At the AM05 level, RbKBr2F2 (space group Cmcm) shows a conduction-band effective mass of 1.10 m0.
According to r2SCAN+rVV10, As$_2$S$_2$Se (space group R3m, no. 160) has a conduction-band effective mass of 0.21 m0.
At the rVV10 level, Sc$_3$H$_2$FBr$_3$I$_3$ (space group Cm, no. 8) (remark: doubtful) shows a conduction-band effective mass of 2.02 m0.
According to HSEsol, Cd$_6$MgSe$_3$Te$_4$ (space group R3m, no. 160) has a conduction-band effective mass of 0.11 m0.